trigonal Al1 As2 La1 Ni2 (P-3m1); HISS; average volume per atom 16.5 Å³/atom
δ-GaSe, -2% [11-20] uniaxial strain; r²SCAN+D3(BJ); lowest zone-centre optic mode frequency (negative when imaginary) 12.13 cm-1
trigonal Mo1 P4 Ta2 W1 (P3m1); SCAN (remark: doubtful: it includes the strain energy of another functional's geometry); E<sub>form</sub> -0.65 eV per atom
rhombohedral Bi1 Cs1 F6 Tl2 (R3); HSE; E<sub>form</sub> -2.26 eV per atom
B8 MgTe; GGA-PBEsol; calculated E<sub>g</sub> 0.79 eV [expt.: MgTe (phase not stated): band gap = 3.6 eV]
orthorhombic Cd1 Ga2 O4 (Imma); HSE; average volume per atom 11.4 Å³/atom
orthorhombic Ge1 O8 Si2 Sn1 (Immm); MS0; harmonic mean of the directional hole effective masses 1.356 m₀
monoclinic Cd1 Cu2 Ge1 Se3 Te1 (Cm); r²SCAN; lowest zone-centre optic mode frequency (negative when imaginary) 45.90 cm-1
Cd2Hg3Te5 (R3m); HSE; calculated E<sub>g</sub> 0.39 eV
tetragonal Ga1 Sr1 Zn3 (I4mm); MACE-MPA-0 (machine-learned potential); elastic constant C<sub>44</sub> 28.98 GPa; Poisson's ratio (Voigt–Reuss–Hill average) 0.293; polycrystalline longitudinal elastic wave velocity v<sub>l</sub> 3.712 km/s; polycrystalline transverse sound velocity 2.009 km/s; elastic-constant Debye temperature T<sub>D</sub> 241.9 K
MgHg4STe4 (Imm2), -2% uniaxial strain along [001]; MACE-MPA-0 (machine-learned potential); average volume per atom 34.2 Å³/atom
orthorhombic Mg1 Zr3 (Pmmm); GGA-PBEsol (remark: doubtful); average Fermi velocity 2.453 10⁵ m/s